[r2SCAN+rVV10//rev-vdW-DF2] CH3F(ads) on β-Mo2N(001) (Mo/N-term.) (remark: the same calculation in rev-vdW-DF2 missed its lab check): adsorption energy (negative values indicate binding) = -0.61 eV, reaction energy to form it from the gases CH4, HF and H2 = 0.59 eV
[optB88-vdW//rev-vdW-DF2] HBr adsorbed on Mo(110) precovered with 8.0 N per nm², 1.12 nm² cell (remark: the same calculation in rev-vdW-DF2 missed its lab check on clean surfaces): adsorption energy (negative values indicate binding) = -0.34 eV
[rev-vdW-DF2//r2SCAN+rVV10] W(CO)6 adsorbed on Si(100)-(2×1), with one Cl on each dimer atom, coverage 0.85 per nm², intact (remark: not checked against measurements): E_ads (negative for stable adsorption) = -0.18 eV
[rev-vdW-DF2//r2SCAN+rVV10] trimethylsiloxy-functionalized α-cristobalite SiO2(101) (2.4 OSiMe3 and 2.4 OH per nm²) with adsorbed SF4, intact molecule, surface coverage 0.61 nm^-2 (remark: not checked against measurements; distant slab atoms move, so it may depend on the cell's size; one of several forms of this termination; at best metastable, as a reacted form is lower in r2SCAN+rVV10): E_ads (negative for stable adsorption) = -0.39 eV
[r2SCAN+rVV10//rev-vdW-DF2] Al(C2H5)Br2 adsorbed on Al/Sc-terminated Al3Sc(111) (remark: the same calculation in rev-vdW-DF2 missed its lab check; some starts fell apart, so it may be short-lived): adsorption energy (negative values indicate binding) = -2.11 eV, formation energy relative to Al(s), HBr(g), CH4(g) and H2(g) = -2.78 eV
[RPBE//rev-vdW-DF2] AlHF2 adsorbed on the W(110) surface (remark: the same calculation in rev-vdW-DF2 missed its lab check): adsorption energy (negative values indicate binding) = -1.95 eV, formation energy (reference species: Al(s), HF(g), H2(g)) = -4.03 eV
[r2SCAN+rVV10] Hf(NEtMe)4 adsorbed on 4H-SiC(0001), with one OH on each top Si atom, intact molecule, surface coverage 0.56 nm^-2 (remark: not checked against measurements; an idealized termination): E_ads (negative for stable adsorption) = -0.77 eV
[rev-vdW-DF2] SiO adsorbed on the Rh(111) surface (remark: this method missed its lab check): adsorption energy (negative values indicate binding) = -2.89 eV, reaction energy to form it from the gases H2O, SiH4 and H2 = -1.59 eV
[r2SCAN+rVV10//rev-vdW-DF2] cyclo[C(CH3)(SiI3)CHCHCHCH] on Si-terminated PtSi(011) (axes b < a < c) (remark: the same calculation in rev-vdW-DF2 missed its lab check): adsorption energy (negative values indicate binding) = -2.28 eV, formation energy with CH4(g), SiH4(g), HI(g) and H2(g) as reference species = 2.89 eV
[vdW-DF2] SiHMe3 adsorbed on bare Ru(0001), intact molecule, surface coverage 0.99 nm^-2 (remark: the same calculation in r2SCAN+rVV10 missed its lab check; at best metastable, as a reacted form is lower in r2SCAN+rVV10): E_ads (negative for stable adsorption) = -0.37 eV
[rev-vdW-DF2//r2SCAN+rVV10] MeCHO adsorbed on hydroxylated monoclinic ZrO2(-111), with 4.5 bridging OH per nm², intact molecule, surface coverage 0.75 nm^-2 (remark: not checked against measurements; a bond of the surface opens): E_ads (negative for stable adsorption) = -1.16 eV
[rev-vdW-DF2//r2SCAN+rVV10] HNMe2 adsorbed on fluorinated α-Al2O3(0001), with 15.3 bridging F per nm², coverage 0.73 per nm², intact (remark: not checked against measurements): E_ads (negative for stable adsorption) = -0.23 eV
[rev-vdW-DF2//r2SCAN+rVV10] BCl3 adsorbed on bare amorphous InGaZnO4, coverage 0.86 per nm², intact (remark: not checked against measurements; partly dissociated, with a bond stretched by over 18%; one small patch, and a learned potential made the glass; at best metastable, as a reacted form is lower in r2SCAN+rVV10): E_ads (negative for stable adsorption) = -1.98 eV
[r2SCAN+rVV10] CO adsorbed on bare In0.5Ga0.5As(110), coverage 0.69 per nm², intact (remark: this method missed its lab check; the alloy is an ordered stand-in): E_ads (negative for stable adsorption) = -0.45 eV
[rev-vdW-DF2] CH3CHCH2 adsorbate on the Co/Si-terminated CoSi(100) facet (remark: this method missed its lab check): adsorption energy (negative values indicate binding) = -1.32 eV, ΔEf [CH4(g)/H2(g) reference] = 1.51 eV
[r2SCAN+rVV10//rev-vdW-DF2] HCOOH adsorbed on the Ir(211) surface (remark: the same calculation in rev-vdW-DF2 missed its lab check): adsorption energy (negative values indicate binding) = -1.35 eV, reaction energy to form it from the gases H2O, CH4 and H2 = 0.91 eV